Formula; System; Method; Remark; Favoured charge state with the Fermi energy at the 4H-SiC VBM [e]; Defect charge state with the Fermi level at the conduction band edge of 4H-SiC [e]
carbon substituting for silicon with added hydrogen close to the interface of SiO2 with the (0001) and (000-1) faces of 4H-SiC; interface 2 (SiO2 on the carbon face, (000-1), of 4H-SiC), 6.4 Å into the 4H-SiC; r2SCAN; "one site in one model; shallow levels aren't counted; the passivant doesn't stay bonded at the defect"; 1; -1
C on Si's site near the interface of Al2O3 on 4H-SiC(0001); 0.6 Å into the 4H-SiC from interface 2, the C face, (000-1), of 4H-SiC against Al2O3, at a site bonded to 4 C; HSE06; "one site in one model; shallow levels aren't counted; includes a wider rearrangement of the stack"; 2; -2